Calculated properties

At the PBE level, YGa$_{2}$Al$_{2}$N$_{5}$ [Cm] shows a cell volume per atom of 11 Å³ per atom.